Simulation summary

Experimentally, Cu3Al (bcc, Im-3m) has a Young's modulus of 81.4 GPa (polycrystal, 873 K). Calculations on L12 Cu3Al [Pm-3m] with r²SCAN yield an elastic shear modulus of 49 GPa and a Young's modulus (Y) of 132 GPa.
Calculations on monoclinic RhRu11O48 [C2] with r2SCAN+rVV10 yield a mean atomic volume of 14.3 Å^3/atom.
With r2SCAN (on a learned potential's structures, which DFT didn't relax again where its forces were small, with any size correction from that potential's own relaxations), we obtain for triclinic Mg4GeN4 [P-1] (ion: Cu, by: interstitial, directions: 1) a diffusion barrier of interstitial copper along the most favourable path of 1.104 eV.
Calculations on CsCo3O6 [Cmcm] with r²SCAN yield a magnetic moment per atom of 0.00 Bohr magnetons per atom.
With HSE, we obtain for trigonal Ba7CdTa32O88 [P312] a computed band-gap energy of 4.90 eV.
With r2SCAN+rVV10, we obtain for orthorhombic La2GaGe2 [Immm] a formation energy of -0.80 eV/atom.
With HSE, we obtain for tetragonal SrAu2Se2 [I41/amd] a computed minimum direct energy gap of 2.56 eV.
With r2SCAN+rVV10, we obtain for Cr3Nb5Se20 [Pm] a D_calc of 5.93 g/cm3, a signed distance to the hull of all other phases (positive above) of 11 meV per atom, an E_coh of 4.33 eV/atom and a DOS at the Fermi level of 0.20 per eV per atom.
Calculations on Sr2SiO4 [Pnma] with HSE yield a computed band-gap energy of 5.22 eV.
With r²SCAN, we obtain for monoclinic Li3CuMg8In4S16 [Cm] a D_calc of 2.88 g/cm3, a signed distance to the hull of all other phases (positive above) of 18 meV per atom and an E_coh of 3.80 eV/atom.
With r²SCAN, we obtain for hexagonal CaPd2Ga [P63/mmc] (spin-restricted) a formation energy of -0.76 eV/atom.
Calculations on cubic Pr3Pt3Sb4 [I-43d] with r²SCAN (remark: 4f moments left out) yield a magnetic moment per atom of 0.00 Bohr magnetons per atom.
With r2SCAN+rVV10, we obtain for a (13-3)-oriented surface of monoclinic Mg2HgTe3 [Cc] a surface formation energy of 0.40 J/m^2.
With r2SCAN+rVV10, we obtain for rhombohedral Ho4Se3 [R-3m] (remark: 4f moments left out) a magnetic moment per atom of 0.00 Bohr magnetons per atom.
With r²SCAN, we obtain for hexagonal La5Ru19Sb12 [P-62m] a magnetic moment per atom of 0.00 Bohr magnetons per atom.
Calculations on Be_Al in monoclinic GaAl7N8 [Cm] with r2SCAN, against HSE06's band edges yield an ionization energy of the deepest defect level, measured from the nearer band edge of 1.20 eV, an acceptor ionization energy ΔE_A from the valence band edge of 1.20 eV, a defect capture barrier E_b (classical) of 1.97 eV and a peak position of the acceptor luminescence band of 2.94 eV.
With r²SCAN, we obtain for a (114)-oriented surface of tetragonal Nb7W [I4/mmm] a r2SCAN energy change on adsorption of H2O without dissociation of -0.72 eV.
With r²SCAN, we obtain for the (30-31) surface of IrB [P-6m2] a surface formation energy of 2.10 J/m^2.
Calculations on monoclinic Sr2MgWO6 [P21/c] with r²SCAN yield a magnetic moment per atom of 0.00 Bohr magnetons per atom.
With r²SCAN, we obtain for triclinic Ni7RhSi8 [P-1] an elastic shear modulus of 84 GPa and a Young's modulus (Y) of 219 GPa.
With r²SCAN, we obtain for a (201)-oriented surface of cubic TaNb6Ga [Pm-3] a surface formation energy of 2.44 J/m^2.
Calculations on a (0001)-oriented surface of trigonal MoSeS [P-3m1] with r2SCAN+D4 yield a surface formation energy of 0.15 J/m^2.
With r2SCAN+U, we obtain for trigonal BaMg2V2O8 [P-3] a magnetic moment per atom of 0.00 Bohr magnetons per atom.
With r²SCAN, we obtain for the (112) surface of Fe13Ge2 [C2/m] a surface formation energy of 2.20 J/m^2.
With LDA, we obtain for monoclinic Y5Se2 [C2/c] (face: (1 0 0)) a surface energy γ of the (100) face with its energetically favored termination of 0.86 J/m^2 and a Φ_(100) (most stable termination) of 2.98 eV.
Calculations on chalcopyrite CuInTe2 with the study of doping limits (r2SCAN, against HSE06's band edges) yield an E_F − E_V at the p-type doping limit of -0.31 eV and an E_CBM − E_pin for n-type doping of 0.224 eV.
With r²SCAN, we obtain for hexagonal Ti4GeN3 [P63/mmc] a mean E_vac for a set of vacancies of 0.74 eV.
Calculations on monoclinic AgInMo2O8 [C2] with HSE yield a mean atomic volume of 13.5 Å^3/atom.
With r2SCAN+rVV10, we obtain for a (010)-oriented surface of monoclinic Hg2BeTe3 [Cc] a surface formation energy of 0.33 J/m^2.
With r²SCAN, we obtain for cubic Fe5Al8 [I-43m] a bulk modulus B of 133 GPa.
Calculations on a (01-15)-oriented surface of rhombohedral HfNi6Si4 [R-3m] with r²SCAN yield an E_vac − E_F of 4.87 eV.
With G0W0 from r2SCAN (with r2SCAN's spin-orbit coupling added), we obtain for B3 BeTe a computed smallest direct gap from G0W0 with spin-orbit coupling of 4.75 eV and a computed G₀W₀+SOC gap difference E_g(direct) − E_g(fundamental) of 1.79 eV.